Simulation summary

Crystal & Symmetry & Case & lab value & Theory & Remark & Result \\
\hline
Cu1 Mn1 Rb1 Te2 & I-4m2 & - & - & r2SCAN+rVV10 & - & computed lowest direct bandgap 1.79 eV \\
Bi1 Co1 Zr1 & F-43m & (111) surface, spin-paired calculation & - & r2SCAN & may be polar & surface energy γ 1.7 J m⁻² \\
LuAlO3 & Pnma & (001) surface & - & r2SCAN+rVV10 & - & surface energy γ 2.1 J m⁻² \\
La1 Mg6 Zn2 & P4/mmm & (100) surface & - & r2SCAN & - & surface energy γ 0.9 J m⁻² \\
Al1 O3 V1 & R3c & - & - & HSE06 & - & computed lowest direct bandgap 2.98 eV \\
Ga2 Se2 Te1 & Cc & - & - & a fit to the RPA's screening (on r2SCAN's bands) & - & reciprocal screening length 1.18 Å⁻¹ \\
Al4 Co1 & Cmmm & - & Al4 Co1 (phase not stated): formation enthalpy = -38.5 kcal/mol (298 K) & r2SCAN & - & heat of formation -0.2 eV per atom \\
Sr2(O2)F2 & C2/m & - & - & HSE06 & - & computed E_g 5.0 eV \\
Ag2CdSiO4 & I-4 & (001) surface & - & HSE06, as a correction to r2SCAN+rVV10 & the crystal distorts in a learned potential & HSE06 ionisation potential (IP) 5.85 eV; hybrid-functional (HSE06) electron affinity at the most stable facet 4.61 eV \\
Hf3SnN2 & P63/mmc & (10-10) surface & - & RPBE & - & RPBE adsorption energy of N -0.84 eV \\
Ir1 Mn1 O4 & I41md & neutral oxygen vacancy defect (Vac_O) & - & r2SCAN & - & change in net spin moment caused by a single vacancy 0.00 Bohr magnetons \\
InAsTe3 & P21/m & - & - & r2SCAN & - & magnetic moment per atom 0.0 μ_B/atom \\